| Formula | Space group | Theory | Density [g/cm³] | Cohesive energy [eV/atom] |
|---|---|---|---|---|
| CaB2C6 | Fmm2 | r²SCAN | 2.16 | 6.88 |